Simulation summary

## Si0.5Ge0.5(100)-(2×1) surface with one Cl on each dimer atom, after F has replaced 4.9 Cl per nm², 1.23 nm² surface cell
r2SCAN+rVV10 results
remark: a rebuilt layer, which a real surface needn't reach; from a provisional projection; one random arrangement of the alloy
average ICOHP of intact back bonds to Ge and Si before modification, for surface Si that bonds to 1 added F: -5.27 eV
mean ICOHP of the retained back-bonds between surface Si bound to 1 newly introduced F and its Ge and Si neighbours, following modification: -4.87 eV